Calculated properties

1. HfScAg8 (P4/m): OFR2 energy of formation -0.12 eV per atom